W2SnMoS8 (space group Pmm2)
functional: PET-MAD-S 1.6 (machine-learned potential)
remark: doubtful: it includes the strain energy of another functional's geometry
ΔH_mix relative to WMoS4 (P-6m2) and WSnS4 (P-6m2): 87.45 meV/atom